r²SCAN+rVV10 gives Ge2ZnO2Cl2 (C2/m) an electron effective mass m* of 0.63 m₀.
LDA predicts that CH7N7O4 (Pc) (-2% biaxial strain in the (001) plane) (remark: doubtful) has an electron effective mass m* of 6.39 m₀.
rev-vdW-DF2 gives Bi2Si3S9 (P6_3/m) an electron effective mass m* of 0.99 m₀.
rVV10 predicts that C4Br4S3 (P-1) (at 3 GPa) has an electron effective mass m* of 1.29 m₀.